{"compound": "La6CO3N2", "space_group": "C2/m", "method": "r2SCAN", "wavelength of the reflectance dip [nm]": 530, "dip reflectance [%]": 12}
{"compound": "SrPdAgSb2", "space_group": "I-4m2", "method": "r2SCAN+rVV10", "wavelength of the reflectance dip [nm]": 510, "dip reflectance [%]": 40}
{"compound": "HfAuZn2", "space_group": "Cmcm", "method": "r2SCAN", "wavelength of the reflectance dip [nm]": 430, "dip reflectance [%]": 48}
{"compound": "LaAg2In", "space_group": "Fm-3m", "method": "r2SCAN", "wavelength of the reflectance dip [nm]": 450, "dip reflectance [%]": 35}
{"compound": "RbI2Br4", "space_group": "Fddd", "method": "r2SCAN+rVV10", "wavelength of the reflectance dip [nm]": 520, "dip reflectance [%]": 12}
{"compound": "Sc3Cu2Ag", "space_group": "P4/mmm", "method": "r2SCAN", "wavelength of the reflectance dip [nm]": 480, "dip reflectance [%]": 29}
{"compound": "Sc6Pd5Au", "space_group": "Cmmm", "method": "r2SCAN", "wavelength of the reflectance dip [nm]": 440, "dip reflectance [%]": 21}
{"compound": "Mg5Zn2In4", "space_group": "Pbam", "method": "r2SCAN", "wavelength of the reflectance dip [nm]": 540, "dip reflectance [%]": 80}
{"compound": "LiBeB14", "space_group": "Imma", "method": "r2SCAN", "wavelength of the reflectance dip [nm]": 590, "dip reflectance [%]": 14}
{"compound": "Y2ScRu5B2", "space_group": "P4/mbm", "method": "r2SCAN", "wavelength of the reflectance dip [nm]": 500, "dip reflectance [%]": 38}
{"compound": "SrZrPt2Ga2", "space_group": "P-3m1", "method": "r2SCAN", "wavelength of the reflectance dip [nm]": 620, "dip reflectance [%]": 38}
{"compound": "Ho3Ir", "space_group": "Pnma", "method": "r2SCAN", "wavelength of the reflectance dip [nm]": 480, "dip reflectance [%]": 44}
{"compound": "AgAu3", "space_group": "Cmmm", "method": "r2SCAN", "wavelength of the reflectance dip [nm]": 440, "dip reflectance [%]": 37}
{"compound": "Hf2Au3", "space_group": "I4/mmm", "method": "r2SCAN", "wavelength of the reflectance dip [nm]": 410, "dip reflectance [%]": 39}
{"compound": "MnNi3Zn2", "space_group": "P4/mmm", "method": "r2SCAN", "wavelength of the reflectance dip [nm]": 400, "dip reflectance [%]": 40}
{"compound": "Ba4Pd3Cu", "space_group": "Pmm2", "method": "r2SCAN", "wavelength of the reflectance dip [nm]": 440, "dip reflectance [%]": 39}
{"compound": "LaZn2Ga2", "space_group": "I4/mmm", "method": "r2SCAN", "wavelength of the reflectance dip [nm]": 480, "dip reflectance [%]": 53}
{"compound": "HfTiCu", "space_group": "I4mm", "method": "r2SCAN", "wavelength of the reflectance dip [nm]": 700, "dip reflectance [%]": 54}
{"compound": "ScGeO", "space_group": "P4/nmm", "method": "r2SCAN", "wavelength of the reflectance dip [nm]": 740, "dip reflectance [%]": 41}
{"compound": "Nb2VFe3", "space_group": "P63/mmc", "method": "r2SCAN", "wavelength of the reflectance dip [nm]": 440, "dip reflectance [%]": 54}
{"compound": "HfCu2Zn10", "space_group": "Fmmm", "method": "r2SCAN", "wavelength of the reflectance dip [nm]": 490, "dip reflectance [%]": 53}
{"compound": "FeZn3", "space_group": "P6_3/mmc", "method": "r2SCAN", "wavelength of the reflectance dip [nm]": 430, "dip reflectance [%]": 50}
{"compound": "Sc2PtCu", "space_group": "P4/mmm", "method": "r2SCAN", "wavelength of the reflectance dip [nm]": 410, "dip reflectance [%]": 25}
{"compound": "TaPd2Ag", "space_group": "P4/mmm", "method": "r2SCAN", "wavelength of the reflectance dip [nm]": 440, "dip reflectance [%]": 45}
{"compound": "Ag2AuIn", "space_group": "F-43m", "method": "r2SCAN", "wavelength of the reflectance dip [nm]": 590, "dip reflectance [%]": 51}
{"compound": "Ag2BiO3", "space_group": "Pnna", "method": "r2SCAN", "wavelength of the reflectance dip [nm]": 520, "dip reflectance [%]": 16}
{"compound": "K3Hg11", "space_group": "Immm", "method": "r2SCAN", "wavelength of the reflectance dip [nm]": 570, "dip reflectance [%]": 44}
{"compound": "Y2Pd4GaAl3", "space_group": "P-4m2", "method": "r2SCAN", "wavelength of the reflectance dip [nm]": 400, "dip reflectance [%]": 29}
{"compound": "MgNi2Ga", "space_group": "Fm-3m", "method": "r2SCAN", "wavelength of the reflectance dip [nm]": 440, "dip reflectance [%]": 29}
{"compound": "ScMo3", "space_group": "Immm", "method": "r2SCAN", "wavelength of the reflectance dip [nm]": 400, "dip reflectance [%]": 55}
{"compound": "ScIrZn", "space_group": "P-62m", "method": "r2SCAN", "wavelength of the reflectance dip [nm]": 580, "dip reflectance [%]": 40}
{"compound": "BaCaPdAg", "space_group": "R3m", "method": "r2SCAN", "wavelength of the reflectance dip [nm]": 510, "dip reflectance [%]": 43}